Crystal	Symmetry	Case	Theory	Remark	Surface energy [J/m2]
MnPtF6	R-3	(10-10) surface, 6.0 Å film	DFT-PBEsol	not the ground state	0.3
lanthanum iron carbide (La3FeC3)	Cmcm, no. 63	(100)-oriented surface, t_film = 8.6 Å	DFT-PBEsol	-	1.4
ZrTiAs2	P63mc	(11-20) surface, 9.2 Å film	PET-MAD-S 1.6 (machine-learned potential)	-	1.6
strontium nickel germanide (SrNi2Ge)	R-3m, no. 166	(11-20)-oriented surface, t_film = 8.2 Å	DFT-PBEsol	-	1.3
Pt2Au	I4/mmm	(110) surface, 5.9 Å film	BEEF-vdW	doubtful: it includes the strain energy of another functional's geometry	1.5
lanthanum ruthenium telluride (La3RuTe)	C2/m, no. 12	(010)-oriented surface, t_film = 8.6 Å	DFT-PBEsol	-	0.9
Mg-La-Pd compound Mg2LaPd2	I4/mmm, no. 139	(100)-oriented surface, t_film = 4.1 Å	r²SCAN+SOC	doubtful: it includes the strain energy of another functional's geometry	1.0
Ti-Bi compound TiBi4	C2/c, no. 15	(001)-oriented surface, t_film = 4.5 Å	r²SCAN+SOC	doubtful: it includes the strain energy of another functional's geometry	0.4
BaAg2SiS2Te2	C2	(100) surface, 17.8 Å film	r²SCAN-L	doubtful: it includes the strain energy of another functional's geometry	0.2
cobalt molybdenum arsenide (CoMoAs2)	P63/mmc, no. 194	(10-10)-oriented surface, t_film = 11.8 Å	DFT-HSE06	doubtful: it includes the strain energy of another functional's geometry	1.8
Ti2Mo2Rh	I4/mmm	(110) surface, 8.8 Å film	DFT-HSE06	doubtful: it includes the strain energy of another functional's geometry	2.7
HT-TiPtGe(001)	Pnma, no. 62	t_film = 11.2 Å	DFT-HSE06	doubtful: it includes the strain energy of another functional's geometry	2.2